Computed values

We ran HSE06 on substitutional Rh on the Zn site in zinc monoxide (charge +1, spin 1, about C3v symmetry, nucleus: Zn with 4 O at 1.94 to 2.01 Å, 2.99 Å from the atom with the most spin, mean of 3 alike) and found that its zinc-67 nuclear quadrupole coupling constant (NQCC) is 20.7 MHz, its EFG asymmetry parameter η is 0.03, its atomic spin population (Voronoi partitioning) is -0.001 electrons, its net s-electron spin within the atom's projector augmented-wave sphere is -0.001 electrons, its PAW-sphere p spin population of the atom is -0.001 electrons and its Nd↑ − Nd↓ in the atom's PAW sphere is 0.001 electrons. We ran DD-PBE0 on HSE06 geometries on the O vacancy in indium gallium zinc oxide in P2/m, No. 10 (Ga and Zn ordered in rows, charge +1, spin 1/2, on the O site with 3 In and 1 Zn at a mean 2.12 Å, about Cs symmetry, nucleus: Zn with 4 O at 1.92 to 2.15 Å, 3.78 Å from the atom with the most spin) (remark: this charge is never the stable one) and found that its zinc-67 nuclear quadrupole coupling constant (NQCC) is 32.2 MHz and its atomic spin population (Voronoi partitioning) is 0.093 electrons. When substitutional Zn on the Al site paired with substitutional Zn on the Al site in aluminium nitride (charge +1, spin 3/2, about Cs symmetry, nucleus: Zn with 4 N at 1.93 to 2.17 Å, part of the defect, 2.17 Å from the atom with the most spin, mean of 2 alike) is calculated with HSE06, the zinc-67 nuclear quadrupole coupling constant (NQCC) is 39.4 MHz, the EFG asymmetry parameter η is 0.89, the atomic spin population (Voronoi partitioning) is 0.088 electrons, the net s-electron spin within the atom's projector augmented-wave sphere is -0.024 electrons, the PAW-sphere p spin population of the atom is 0.040 electrons and the Nd↑ − Nd↓ in the atom's PAW sphere is 0.085 electrons.